1. Ag₅Al [P4/mmm], +0.75% uniaxial strain along [100]: HSE06 theoretical Eg 0.00 eV
2. BaCu₂SnS₃Se [P1]: PBEsol mean atomic volume 23.7 Å³/atom
3. ordered InGa₀.₅Al₀.₅Sb₀.₅As₂.₅ [Cm]: r2SCAN distance from aluminum to the closest atom in its first coordination shell 2.440 Å, maximum first-shell Al–neighbour separation r_max 2.516 Å
4. MgPd2Zn3 [P6/mmm]: HSE06 mean atomic volume 16.4 Å³/atom
5. Cs₂KAc₃Te₆ [C2/m]: PET-MAD-S 1.6 (machine-learned potential) VRH shear modulus G 14.46 GPa, E_VRH 35.81 GPa, highest Γ-point phonon frequency of the simulation cell 111.8 cm-1, excess enthalpy over a mechanical mixture of R3̄m CsAcTe₂ and R3̄m KAcTe₂ 9.639 meV/atom, Poisson's ratio (Hill) 0.239, isotropic aggregate VP 2.764 km s⁻¹
6. Cd2HgS2Se [P1]: LDA mean atomic volume 20.8 Å³/atom
7. YRu2P2 [I4/mmm], +3.38% shear strain between [100] and [001]: PBEsol lowest zone-centre optic mode frequency (negative when imaginary) 116.3 cm-1
8. Ca₂Pt₅AuAl₄ [Cmmm], +1.5% uniaxial strain along [001]: r²SCAN-L (remark: doubtful) electronic DOS in a window of about ±0.4 eV centered on the Fermi energy 0.318 states/eV per atom, elastic strain energy 2.660 meV/atom
9. Ta₂Nb₂Co [I4/mmm]: PET-OMat-S (machine-learned potential) highest Γ-point phonon frequency of the simulation cell 240.1 cm-1
10. YZrB₄ [P6/mmm]: LDA formation energy -0.89 eV per atom
11. NaTlCdSe₂ [C2/m], on the lattice of NaTlCdTe2: HSE06 theoretical Eg 1.68 eV
12. Mg2CdZnS4 [P3m1]: r2SCAN density ρ 3.262 g/cm3, mean distance to the closest neighbouring atom 2.420 Å, lattice parameter a 3.998 Å, unit-cell edge length c 13.04 Å, ⟨dNN⟩ (S site, 4-fold coordination) 2.449 Å